{"compound": "Ca2AlGeP", "space_group": "P2_1/m, #11", "system": "neutral Al vacancy (V_Al), 30-atom cell, μ_i = μ_i(pure element)", "method": "PET-OMat-S (machine-learned potential)", "formation energy [eV]": 1.51}
{"compound": "V2ReMoS8", "space_group": "Pmm2, #25", "system": "neutral H interstitial (H_i), 24-atom cell, μ_i = μ_i(pure element)", "method": "mBEEF", "remark": "doubtful: it includes the strain energy of another functional's geometry", "formation energy [eV]": 0.12}
{"compound": "AuCr4GaS8", "space_group": "F-43m, #216", "system": "neutral S vacancy (V_S) (next to 1 Au and 3 Cr), 28-atom cell, μ_i = μ_i(pure element)", "method": "SevenNet-0 (machine-learned potential)", "remark": "not the ground state", "formation energy [eV]": 1.77}
{"compound": "HfTiGe2O8", "space_group": "Cm, #8", "system": "neutral native Ge interstitial (Ge_i), 36-atom cell, μ_i = μ_i(pure element)", "method": "HSE", "formation energy [eV]": 3.61}
{"compound": "FrNbOBr4", "space_group": "C2, #5", "system": "neutral Br vacancy (V_Br) (site 1 of 2), 35-atom cell, μ_i = μ_i(pure element)", "method": "GGA-PBEsol", "formation energy [eV]": 2.10}
{"compound": "AgSbTe2", "space_group": "P-3m1", "system": "neutral Te-on-Ag antisite (site 1 of 2), 36-atom cell, from the pure elements", "method": "BEEF-vdW", "remark": "doubtful: it includes the strain energy of another functional's geometry", "formation energy [eV]": 0.15}
{"compound": "Sc3In3Ga2N8", "space_group": "C2/m", "system": "neutral In vacancy (site 1 of 2), 48-atom cell, from the pure elements", "method": "GGA-PBEsol", "remark": "doubtful", "formation energy [eV]": 4.24}
{"compound": "Hf6C5", "space_group": "R-3m, #166", "system": "neutral Hf vacancy (V_Hf) (site 2 of 3), 33-site supercell, μ_C at the C-rich limit", "method": "HSE", "remark": "doubtful: it includes the strain energy of another functional's geometry", "formation energy [eV]": 1.97}
{"compound": "LiTiP2O7", "space_group": "P2_1, #4", "system": "neutral O vacancy (V_O) (site 6 of 7), 44-atom cell, μ_i = μ_i(pure element)", "method": "r2SCAN+rVV10", "formation energy [eV]": 4.57}
{"compound": "Hf3Zr4TiN8", "space_group": "Cm, #8", "system": "neutral native N interstitial (N_i), 48-atom cell, μ_i = μ_i(pure element)", "method": "GGA-PBEsol", "formation energy [eV]": 2.73}
{"compound": "BaCaZnTe3", "space_group": "Cmcm, #63", "system": "neutral Te vacancy (V_Te) (5-fold site), 36-atom cell, μ_i = μ_i(pure element)", "method": "DFT-LDA", "remark": "doubtful: it includes the strain energy of another functional's geometry", "formation energy [eV]": 3.09}
{"compound": "ZnIn5Te8", "space_group": "C2", "system": "neutral Te vacancy (site 4 of 4), 28-atom cell, from the pure elements", "method": "HSE", "remark": "doubtful: it includes the strain energy of another functional's geometry", "formation energy [eV]": 0.38}
{"compound": "Mg5Pd4In4", "space_group": "P-1, #2", "system": "neutral Pd on the In site (Pd_In), 26-atom cell, μ_i = μ_i(pure element)", "method": "GGA-PBEsol", "formation energy [eV]": -0.14}
{"compound": "Ga4Al4N7P", "space_group": "Cm, #8", "system": "neutral native P interstitial (P_i), 32-atom cell, μ_i = μ_i(pure element)", "method": "PET-OMat-S (machine-learned potential)", "formation energy [eV]": 4.77}
{"compound": "TaMo3Si2Ge6", "space_group": "Pm, #6", "system": "neutral Ta on the Mo site (Ta_Mo) (next to 5 Ge and 4 Si), 24-atom cell, μ_i = μ_i(pure element)", "method": "r²SCAN", "formation energy [eV]": 0.19}
{"compound": "Y3GaSi3", "space_group": "Imm2, #44", "system": "neutral Ga on the Si site (Ga_Si) (3-fold site), 35-atom cell, μ_i = μ_i(pure element)", "method": "PET-OMAD-S (machine-learned potential)", "formation energy [eV]": 0.14}
{"compound": "K3AlO3", "space_group": "C2/m, #12", "system": "neutral Al vacancy (V_Al), 28-atom cell, μ_i = μ_i(pure element)", "method": "GGA-PBEsol", "formation energy [eV]": 11.18}
{"compound": "Mg2RuGa3", "space_group": "R-3m, #166", "system": "neutral Mg vacancy (V_Mg), 24-atom cell, μ_i = μ_i(pure element)", "method": "HSE", "remark": "doubtful: it includes the strain energy of another functional's geometry", "formation energy [eV]": 1.44}
{"compound": "Sc3AlN2", "space_group": "P6_3/mmc, #194", "system": "neutral Al vacancy (V_Al), 48-atom cell, μ_i = μ_i(pure element)", "method": "HSE", "remark": "doubtful: it includes the strain energy of another functional's geometry", "formation energy [eV]": 2.40}
{"compound": "K2Ag2ZrS4", "space_group": "C2, #5", "system": "neutral S vacancy (V_S), 36-atom cell, μ_i = μ_i(pure element)", "method": "GGA-PBEsol", "formation energy [eV]": 2.99}
{"compound": "Ti4InBiN2", "space_group": "P-6m2, #187", "system": "neutral Bi on the Ti site (Bi_Ti) (site 2 of 2), 32-atom cell, μ_i = μ_i(pure element)", "method": "r²SCAN", "formation energy [eV]": 5.08}
{"compound": "Si2Te", "system": "neutral Si vacancy (V_Si) (next to 2 Si and 2 Te) in a sheet, 24-site supercell, μ_Si at the Si-rich limit", "method": "optB86b-vdW", "remark": "doubtful: it includes the strain energy of another functional's geometry", "formation energy [eV]": 0.84}
{"compound": "Cs2TlTiCl6", "space_group": "R-3, #148", "system": "neutral Cs vacancy (V_Cs), 30-atom cell, μ_i = μ_i(pure element)", "method": "GGA-PBEsol", "formation energy [eV]": 2.60}
{"compound": "AuAgIn", "space_group": "I4mm, #107", "system": "neutral Ag on the Au site (Ag_Au), 27-atom cell, μ_i = μ_i(pure element)", "method": "GGA-PBEsol", "formation energy [eV]": 0.25}
{"compound": "Sr3Mg2", "space_group": "P4/mmm, #123", "system": "neutral Sr vacancy (V_Sr) (site 4 of 4), 40-site supercell, μ_Mg at the Mg-rich limit", "method": "GGA-PBEsol", "formation energy [eV]": 1.28}
{"compound": "CsCuBr3", "space_group": "I4/mmm, #139", "system": "neutral Cu vacancy (V_Cu) (4-fold site), 30-atom cell, μ_i = μ_i(pure element)", "method": "MACE-MPA-0+D3(BJ) (machine-learned potential)", "formation energy [eV]": 1.16}
{"compound": "In4Ga2As3Sb3", "space_group": "Pm", "system": "neutral Ga-on-As antisite (site 2 of 3), 24-atom cell, from the pure elements", "method": "HSE", "remark": "doubtful: it includes the strain energy of another functional's geometry", "formation energy [eV]": 1.65}
{"compound": "Hf2CoCu3Al2", "space_group": "P3m1, #156", "system": "neutral native Al interstitial (Al_i), 32-atom cell, μ_i = μ_i(pure element)", "method": "GGA-PBEsol", "formation energy [eV]": 0.39}
{"compound": "La2Se3", "space_group": "P2_1/m, #11", "system": "neutral native La interstitial (La_i), 30-site supercell, μ_Se at the Se-rich limit", "method": "rVV10", "remark": "doubtful: it includes the strain energy of another functional's geometry", "formation energy [eV]": 4.41}
{"compound": "ScCu8Sn3", "space_group": "P3m1, #156", "system": "neutral Cu vacancy (V_Cu) (site 4 of 4), 36-atom cell, μ_i = μ_i(pure element)", "method": "PET-OMat-S (machine-learned potential)", "formation energy [eV]": 0.70}
{"compound": "Y3Sc4InN8", "space_group": "Cm, #8", "system": "neutral Sc vacancy (V_Sc) (site 1 of 4), 32-atom cell, μ_i = μ_i(pure element)", "method": "r²SCAN", "formation energy [eV]": 9.91}
{"compound": "MoFe4Pt", "space_group": "F-43m, #216", "system": "neutral Mo vacancy (V_Mo), 24-atom cell, μ_i = μ_i(pure element)", "method": "PET-OMat-S (machine-learned potential)", "formation energy [eV]": 3.03}